Q: What does DFT (PBEsol) give for a bismuth substitutional on germanium (Bi_{Ge}) in RbGeFBr₂ [P2₁/m, no. 11] (substitution level 1/6)?
A: The total spin magnetic moment of the cell is 1 μB and the maximum atom-resolved spin moment is 0.136 μB.

Q: What does DFT (PBEsol) give for a neutral missing tin atom (v_{Sn}) in SnSi₂N₄ [Cc, no. 9] (28 atoms per supercell)?
A: The total spin magnetic moment of the cell is 4.001 μB and the maximum atom-resolved spin moment is 0.547 μB.

Q: What does TASK give for a titanium substitutional on tantalum (Ti_{Ta}) in TaLaNaKO₅ [P4/nmm, no. 129] (substitution level 1/4)?
A: The total spin magnetic moment of the cell is 1 μB and the maximum atom-resolved spin moment is 0.220 μB.

Q: What does DFT (r2SCAN) give for a neutral O vacancy (4-fold site) in SrNi2As2O8 [R-3] (52-atom cell)?
A: The total spin magnetic moment of the cell is 16 μB and the maximum atom-resolved spin moment is 1.691 μB.

Q: What does DFT (r2SCAN) give for a carbon substitutional on arsenic (C_{As}) in ordered K₂CuAs₀.₅Sb₀.₅ [Amm2, no. 38] (substitution level 1/4)?
A: The total spin magnetic moment of the cell is 1 μB and the maximum atom-resolved spin moment is 0.292 μB.

Task: estimate the TASK result for a germanium substitutional on nitrogen (Ge_{N}) (site 2 of 2) in orthorhombic ZnSiN₂ [Pna2₁, no. 33] (substitution level 1/16).
Answer: total spin magnetic moment of the cell 0.995 μB and maximum atom-resolved spin moment 0.312 μB

Q: What does hybrid DFT (HSE06) give for a titanium substitutional on vanadium (Ti_{V}) in tetragonal rutile VO₂ (substitution level 1/8)?
A: The total spin magnetic moment of the cell is 7 μB and the maximum atom-resolved spin moment is 1.046 μB.

Q: What does HSE03 give for a neutral missing oxygen atom (v_{O}) (site 5 of 5) in magnetoplumbite-type Fe₁₂SrO₁₉ (64 atoms per supercell) (remark: doubtful: the run may have ended in a false, metastable or unconverged electronic or spin state)?
A: The total spin magnetic moment of the cell is 114 μB and the maximum atom-resolved spin moment is 4.201 μB.

Q: What does DFT (r2SCAN) give for an antimony substitutional on selenium (Sb_{Se}) in NiAg₂Ba₂O₂Se₂ [I4/mmm, no. 139] (substitution level 1/8) (remark: doubtful: the cells may be in different spin or electronic states, so their differences needn't come from the stated change)?
A: The total spin magnetic moment of the cell is 6.047 μB.

Q: What does DFT (r2SCAN) give for a neutral missing aluminum atom (v_{Al}) (site 1 of 6) in ordered Ga₀.₂₅Al₀.₇₅As [P3m1, no. 156] (64 atoms per supercell) (remark: doubtful: the moment doesn't fit the electron count, so bands are partly filled on this k-mesh)?
A: The total spin magnetic moment of the cell is 1.22 μB and the maximum atom-resolved spin moment is 0.293 μB.

Q: What does TM give for a chlorine substitutional on sulfur (Cl_{S}) (next to 2 Hf and 1 Zr) in a sheet of TiZrHfS₆ (5.56% Cl doping) (remark: doubtful)?
A: The total spin magnetic moment of the cell is 0.010 μB and the maximum atom-resolved spin moment is 0.077 μB.

Task: estimate the DFT (r2SCAN) result for Sb substituting for Sn in Al2SnWO8 [Cm] (1 in 4).
Answer: total spin magnetic moment of the cell 1 μB and maximum atom-resolved spin moment 0.361 μB

Q: What does DFT (r2SCAN) give for a neutral missing gadolinium atom (v_{Gd}) (site 2 of 4) in Gd₄Sr₃O₉ [R3, no. 146] (32 atoms per supercell)?
A: The total spin magnetic moment of the cell is 46 μB and the maximum atom-resolved spin moment is 6.757 μB.

Task: estimate the r2SCAN+D3(BJ) result for a niobium substitutional on vanadium (Nb_{V}) in Al₄VO₇ [Cmcm, no. 63] (substitution level 1/4).
Answer: total spin magnetic moment of the cell 6 μB and maximum atom-resolved spin moment 2.408 μB

Q: What does r2SCAN+rVV10 give for a neutral F vacancy (site 1 of 3) in LaZnF5 [C2/c] (28-atom cell)?
A: The total spin magnetic moment of the cell is 1 μB and the maximum atom-resolved spin moment is 0.053 μB.

Task: estimate the TASK result for a bromine substitutional on sulfur (Br_{S}) in ZnAuRbS₂ [C2/m, no. 12] (substitution level 1/12).
Answer: total spin magnetic moment of the cell 0.997 μB and maximum atom-resolved spin moment 0.275 μB